First-principles data

compound	space group	case	functional	remark	result
WFe2Al	P4/mmm	-	DFT (LDA)	-	density of states within about 0.2 eV of the Fermi level 0.958 states/eV per atom; mean Fermi velocity 2.661 10⁵ m/s
Y2Ni6B	-	(111) film, about 9 Å thick (on the ordered crystal's own axes), with La for the outermost Y	HSE12	-	density of states within about 0.2 eV of the Fermi level 0.381 states/eV per atom
Zr5Al3	I4/mcm	(101) surface, 9.6 Å film	hybrid DFT (HSE06)	-	density of states within about 0.2 eV of the Fermi level 0.812 states/eV per atom
(001)-oriented WRh4Pt4 surface	I4/mmm	3.9 Å slab	DFT (r2SCAN)	doubtful	density of states within about 0.2 eV of the Fermi level 0.922 states/eV per atom
(010)-oriented Pd2In surface	Pnma	10.4 Å slab	r²SCAN+SOC	-	density of states within about 0.2 eV of the Fermi level 0.391 states/eV per atom
Sc5GeSe5	C2/m	(100) surface, 5.7 Å film	HSE03	-	density of states within about 0.2 eV of the Fermi level 0.259 states/eV per atom
MgRh2Zn2	P4/mbm	(100) surface, 13.8 Å film	r²SCAN+SOC	-	density of states within about 0.2 eV of the Fermi level 0.406 states/eV per atom
(101)-oriented Zr4AuAg surface	P4/mmm	12.5 Å slab	optB86b-vdW	-	density of states within about 0.2 eV of the Fermi level 0.904 states/eV per atom
ScHfZn2	Fm-3m	-	DFT (r2SCAN)	-	density of states within about 0.2 eV of the Fermi level 0.802 states/eV per atom; mean Fermi velocity 2.779 10⁵ m/s
tolbachite (CuCl2)	-	two-dimensional crystal, 2 layers thick	r²SCAN+D3(BJ)	doubtful	density of states within about 0.2 eV of the Fermi level 0.555 states/eV per atom; spin polarisation near the Fermi level -0.49 %
(110)-oriented MgZr2Ir3 surface	P4/mmm	9.3 Å slab	rMS-RPBEl	-	density of states within about 0.2 eV of the Fermi level 0.351 states/eV per atom
(001)-oriented Mg2Pd2Ga3 surface	C2/m	18.6 Å slab	WC	-	density of states within about 0.2 eV of the Fermi level 0.336 states/eV per atom